Calculated properties

Calculations on Ti4AlC3 [P63/mmc] with r²SCAN yield an average volume per atom of 12 Å3/atom.
With r²SCAN, we obtain for Hf2AuB3 [Cmcm] an average volume per atom of 12 Å3/atom.